cobalt cluster (n = 6) on a monolayer MoTe2 support, unreacted with the surface | HSE06+D3(BJ)//r²SCAN+rVV10 (remark: the same calculation in r2SCAN+rVV10 missed its lab check; an atom lies within the surface; a larger cell may hold a lower, longer shape; rests on an intact structure that is metastable against reacting with the surface; the program warned about an electronic state; the flat form isn't level) | heaped or upright minus flat-lying energy difference 0.12 eV
hexafluoroacetylacetone (enol) adsorbed on Si(110), with one H on each top Si atom, coverage 0.80 per nm², intact | r²SCAN+rVV10 (remark: at best metastable, as a reacted form is lower in r2SCAN+rVV10) | d_min(C_ads···H_surf), nonbonded 2.66 Å
isolated S adatom on Ag(111) | transition-state theory on r²SCAN+rVV10 (remark: this method missed its lab check on barriers) | site-to-site jump frequency per path along the easiest direction at 25 °C 3.2e+09 s⁻¹ | site-to-site jump frequency per path along the easiest direction at 100 °C 1.4e+10 s⁻¹ | site-to-site jump frequency per path along the easiest direction at 250 °C 6.9e+10 s⁻¹ | site-to-site jump frequency per path along the easiest direction at 400 °C 1.7e+11 s⁻¹
indium phosphide InP, phosphorus-on-indium antisite defect adjacent to an indium-site vacancy, charge 0, spin 1/2, about Cs symmetry, nucleus: In with 4 P at 2.51 to 2.73 Å, 6.27 Å from the atom with the most spin, mean of 2 alike | DD-PBE0 on HSE06 geometries (remark: a lower, rearranged state exists; the isotropic part lacks core polarization) | isotropic part of the ¹¹⁵In hyperfine interaction 52.3 MHz | ¹¹⁵In dipolar hyperfine coupling T (A∥ = A_iso + 2T) 4.13 MHz
hydroxylated α-cristobalite SiO2(101) (single silanols, 4.9 OH/nm²), reaction O-BEt2* + NH3 → O-BEt(NH2)* + C2H6 (co-reactant's ligand exchange; following O-H* + BEt3 → O-BEt2* + C2H6; the grafted B is bonded to one O of the surface), 1.63 nm² cell | r²SCAN+rVV10 | highest occupied orbital energy E_HOMO of the reacted slab (vacuum level at zero, any gaseous product desorbed) -7.06 eV | lowest unoccupied orbital energy of the slab on the vacuum scale after the step, once any gaseous product has left -1.23 eV | reaction-induced change in the cell's outward surface dipole, with any gaseous byproduct removed, relative to the surface before the step 0.25 e Å
the aqueous cleavage of the Si-Si bond of Si(OSiH3)(SiH3)2-SiH3 (a cluster model of silicon under its native oxide) by HF2⁻, 3 further explicit waters, etchant at 1 mol/L, associative path | r²SCAN-D4/SMD//B3LYP-D4 (remark: this method missed its lab check) | G_rel of the reactant complex (RC) at 25 °C, with the infinitely separated reactants set to zero 30.3 kJ/mol | relative Gibbs free energy of TS1 (Si-F bond forming and 2 H transfers, 25 °C, separated reactants set to zero) 47.6 kJ/mol | Gibbs energy change from the separated reactants to the first intermediate (adduct) at 25 °C 47.9 kJ/mol | ΔG of the second intermediate vs. separated reactants (bond broken, new group bound to the center, 25 °C) 79.5 kJ/mol | ΔG of the product complex vs. separated reactants (25 °C) -74.3 kJ/mol
the reaction cyclo[CH(Si)CHCHCHCH]* → (Cp)* + Si* on Mo/Si-terminated tetragonal MoSi2(110) | harmonic transition-state theory on r²SCAN+rVV10//rev-vdW-DF2 (remark: the same calculation in rev-vdW-DF2 missed its lab check on barriers) | 200 °C forward rate constant, log10(k/s⁻¹) 8.4 | 300 °C forward rate constant, log10(k/s⁻¹) 9.2 | 400 °C forward rate constant, log10(k/s⁻¹) 9.8 | base-10 logarithm of the per-site reverse rate constant in s⁻¹ at 300 °C and unit coverages 7.1
As vacancy plus N close to the interface between Al2O3 and the cation-terminated (001) face of In0.5Ga0.5As, 2.0 Å into the In0.5Ga0.5As from interface 1, the upper cation-terminated (001) face of In0.5Ga0.5As against Al2O3 | HSE06 (remark: one site in one model; includes a wider rearrangement of the stack; not checked against measurements) | passivation energy ΔE_pass w.r.t. molecular N2 at EF − E_VBM = Eg/2 in In0.5Ga0.5As (< 0 if exothermic) -0.01 eV | passivation reaction energy (negative if exothermic) from NH3, releasing 3/2 H2, Fermi level at mid-gap of In0.5Ga0.5As 1.10 eV
Mg_4 adsorbed on pristine rutile TiO2(110), lowest form found, unreacted with the surface | PBEsol (remark: the same calculation in r2SCAN+rVV10 missed its lab check; depends on the slab's thickness) | average adatom–adatom binding energy per atom of the cluster, isolated-adatom reference (positive = attractive) -0.20 eV | energy per atom relative to the bulk metal -0.42 eV | average binding energy per atom of the supported cluster, free-atom reference (positive = bound) 2.14 eV | energy cost of dividing into two surface-bound clusters with 2 and 2 atoms -0.85 eV
Zn-decorated Σ13(431)/[-111] STGB in bcc-Mo, substituting for Mo, 0.99 solute atoms per nm² | PBEsol + Landauer transport (remark: the same calculation in r2SCAN missed its lab check on pure metals' clean boundaries; may not be converged) | impurity-induced excess boundary resistance (resistance × area) 0.070 fΩ m² | specific resistance 0.841 fΩ m² | ⟨R⟩, average electron reflection probability 50.8 % | ballistic Landauer conductance per unit area 0.6044 ×10¹⁵ S/m²
intermetallic Al3Sc (space group Pm-3m), vacancy-mediated migration of calcium, on Al's site, paired with a vacancy of Al | r²SCAN (remark: not checked against measurements; activation energies built on it missed their lab check) | migration energy for three-dimensional diffusion 1.53 eV | peak energy of the highest impurity–vacancy exchange step, measured from the most strongly bound impurity–vacancy pair 1.53 eV
one argon atom introduced into the amorphous Ti35Al15N50 structure, in one cell, at the most stable site, with nearby atoms N 2.80, Al 2.87, N 3.03, N 3.04, Al 3.06, N 3.09, Al 3.11, Ti 3.14, N 3.15, N 3.17, Ti 3.32, Ti 3.43, Ti 3.74, Ti 4.02 Å away, without zero-point energy | PBEsol on rescaled r²SCAN geometries (remark: not checked against measurements; a site's energy may be too low, if the glass itself settled; a cell of the glass isn't fully settled; a most stable site has a host atom moved to another place, and a lower one may have been missed; a learned potential made the glass) | lowest solution energy per atom vs. Ar gas 0.93 eV
initially bare TiN(100), then modified (added H: 11.2 per nm²), recoil ejection of TiH from the surface, kick along the outward normal to the group TiH as a whole, which has 4 Ti-N and 1 Ti-H bonds to the surface and whose Ti lies 2.67 Å below the highest atom, 0.71 nm² cell at 0 K | r²SCAN molecular dynamics (remark: not checked against measurements) | outward translational energy of desorbed TiH (estimated, 8.857 eV recoil) 0.13 eV | outward translational energy of desorbed TiH (estimated, 9.344 eV recoil) 0.64 eV | outward translational energy of desorbed TiH (estimated, 11.42 eV recoil) 2.69 eV
monoclinic ZrO2 (space group P21/c), Cl on O's site next to interstitial O, charge -2, spin 1/2, on the O site with 3 Zr at a mean 2.09 Å, about C1 symmetry, nucleus: Zr with 7 O at 2.05 to 2.28 Å, 5.63 Å from the atom with the most spin | r²SCAN on HSE06 geometries (remark: not checked against measurements) | ⁹¹Zr nuclear quadrupole coupling constant (NQCC) -24.3 MHz
solid Al2(tBu)4(C2H5N2)(NH2) (C2H5N2 has SMILES C=N[N-]C), molecular crystal, space group P21/c, 4 formula units per primitive cell | r²SCAN+rVV10//rev-vdW-DF2 (remark: the same calculation in rev-vdW-DF2 missed its lab check on differences between like compounds) | E_sub (no ZPE or thermal corrections) 135.4 kJ/mol | enthalpy of sublimation at 298 K, estimated as the static sublimation energy minus 2RT 130.4 kJ/mol
single W adatom on Sn-substituted Al(111) (Sn in 1/4 of the top layer) | r²SCAN+rVV10 (remark: the adatom is metastable, as it's lower once it enters or rearranges the surface; the adatom is partly embedded, or the surface buckles under it; the added element's arrangement is assumed) | energy change on exchange with a surface atom -2.426 eV